Compound & Space group & System & Theory & Remark & Result \\
\hline
zincite (zinc oxide) & - & N_O–V_Zn center, total spin moment of 2 μB in the +1 charge state and 1 μB in the 0 charge state, with a metastable structure in the +1 charge state & r²SCAN + one-dimensional multiphonon theory with HSE06 coupling & one charge is never the lowest (negative U); from an extrapolated curve; other routes probably dominate; such values missed their lab check badly, and real capture can be far faster & electron capture cross-section σ_n at room temperature via direct multiphonon emission, defect charge q = +1 before capture 2.1e-19 cm² \\
m-hafnium oxide & - & Sn_Hf–Ta_Hf center, net magnetization 1 μB (q = -2), 2 μB (q = -3) & HSE06 + one-dimensional multiphonon theory & the pair isn't bound at some charges; depends on where the coupling is taken; such values missed their lab check badly, and real capture can be far faster & electron capture cross-section σ_n at room temperature via direct multiphonon emission, defect charge q = -2 before capture 1.2e-21 cm²; electron capture cross-section σ_n at 150 K via direct multiphonon emission, defect charge q = -2 before capture 1.5e-23 cm²; electron capture cross-section σ_n at 450 K via direct multiphonon emission, defect charge q = -2 before capture 1.1e-20 cm²; direct multiphonon rate coefficient for electron capture at room temperature into the defect with initial charge q = -2 1.1e-14 cm³/s; thermal activation energy of σ_n near 300 K, electron capture at q = -2 0.15 eV \\
bixbyite In2O3 & Ia-3 & Co on In's site, on the In site with 6 O neighbours at a mean 2.18 Å, net spin 3 μB at charge +1 and 4 μB at charge 0, in a metastable form at charge +1 & DD-r²SCAN + one-dimensional multiphonon theory with HSE06 coupling & other routes probably dominate; such values missed their lab check badly, and real capture can be far faster & electron capture cross-section σ_n at room temperature via direct multiphonon emission, defect charge q = +1 before capture 3.3e-20 cm² \\
alpha-quartz silica & No. 154 & Zr_Si–V_Si center, net magnetization 0 μB (q = 0), 1 μB (q = -1) & r²SCAN + one-dimensional multiphonon theory with HSE06 coupling & a lower electronic state was found; the carrier changes its orbital on the way; one vibration describes it poorly; near or past the s-wave limit, so it only shows fast capture; such values missed their lab check badly, and real capture can be far faster & direct non-radiative multiphonon capture cross-section for holes at room temperature, defect initially in charge state -1 6.5e-12 cm² \\
disilicon dinitride oxide & No. 36 & P_Si, net magnetization 0 μB (q = +1), 1 μB (q = 0) & HSE06 + one-dimensional multiphonon theory & one charge is never the lowest (negative U); from an extrapolated curve; other routes probably dominate; such values missed their lab check badly, and real capture can be far faster & electron capture cross-section σ_n at room temperature via direct multiphonon emission, defect charge q = +1 before capture 4.1e-15 cm²; electron capture cross-section σ_n at 150 K via direct multiphonon emission, defect charge q = +1 before capture 1.7e-15 cm²; electron capture cross-section σ_n at 450 K via direct multiphonon emission, defect charge q = +1 before capture 8.4e-15 cm²; direct multiphonon rate coefficient for electron capture at room temperature into the defect with initial charge q = +1 7e-08 cm³/s; thermal activation energy of σ_n near 300 K, electron capture at q = +1 0.05 eV \\
4H-SiC & P63mc & Mg on Si's site next to interstitial C, on the quasi-cubic site of Si, net spin 0 μB at charge 0 and 1 μB at charge -1 & DD-r²SCAN + one-dimensional multiphonon theory with HSE06 coupling & other routes probably dominate; such values missed their lab check badly, and real capture can be far faster & direct non-radiative multiphonon capture cross-section for holes at room temperature, defect initially in charge state -1 1.4e-21 cm² \\
baddeleyite (zirconia) & - & Cd_Zr, net magnetization 2 μB (q = +2), 1 μB (q = +1) & r²SCAN + one-dimensional multiphonon theory with HSE06 coupling & the same atoms are lower as another defect; one charge would lose its carrier to a band; depends on the cell's size; the host also self-traps holes; such values missed their lab check badly, and real capture can be far faster & direct non-radiative multiphonon capture cross-section for holes at room temperature, defect initially in charge state +1 4.5e-21 cm² \\
wurtzite aluminum nitride & - & Mg_Al–Hᵢ center, total spin moment of 0 μB in the 0 charge state and 1 μB in the -1 charge state, with a metastable structure in the -1 charge state & HISS + one-dimensional multiphonon theory with HSE06 coupling & one charge is never the lowest (negative U); one vibration describes it poorly; such values missed their lab check badly, and real capture can be far faster & electron capture cross-section σ_n at room temperature via direct multiphonon emission, defect charge q = 0 before capture 3.4e-18 cm² \\
c-silicon & - & Au_Si–Sn_Si center, net magnetization 1 μB (q = 0), 0 μB (q = -1) & DD-r²SCAN + one-dimensional multiphonon theory with HSE06 coupling & from an extrapolated curve; such values missed their lab check badly, and real capture can be far faster & electron capture cross-section σ_n at room temperature via direct multiphonon emission, defect charge q = 0 before capture 3.7e-17 cm² \\
A-type lanthanum oxide & - & Co_La, net magnetization 2 μB (q = -2), 1 μB (q = -3) & HSE06 + one-dimensional multiphonon theory & it has rearranged away from the named sites; a lower electronic state was found; a real capture probably passes through an excited state; other routes probably dominate; such values missed their lab check badly, and real capture can be far faster & electron capture cross-section σ_n at room temperature via direct multiphonon emission, defect charge q = -2 before capture 2.4e-21 cm²; electron capture cross-section σ_n at 150 K via direct multiphonon emission, defect charge q = -2 before capture 2.8e-23 cm²; electron capture cross-section σ_n at 450 K via direct multiphonon emission, defect charge q = -2 before capture 1.7e-20 cm²; direct multiphonon rate coefficient for electron capture at room temperature into the defect with initial charge q = -2 2.8e-14 cm³/s; thermal activation energy of σ_n near 300 K, electron capture at q = -2 0.14 eV \\
zirconium silicate & No. 141 & N_O, total spin moment of 1 μB in the +2 charge state and 0 μB in the +1 charge state, with a metastable structure in the +1 charge state & DD-r²SCAN + one-dimensional multiphonon theory with HSE06 coupling & one charge is never the lowest (negative U); the same atoms are lower as another defect; such values missed their lab check badly, and real capture can be far faster & direct non-radiative multiphonon capture cross-section for holes at room temperature, defect initially in charge state +1 7.3e-20 cm² \\
cubic gallium arsenide & - & Cᵢ, net magnetization 2 μB (q = 0), 1 μB (q = -1) & r²SCAN + one-dimensional multiphonon theory with HSE06 coupling & the spin is unsure; one vibration describes it poorly; such values missed their lab check badly, and real capture can be far faster & electron capture cross-section σ_n at room temperature via direct multiphonon emission, defect charge q = 0 before capture 7.7e-18 cm² \\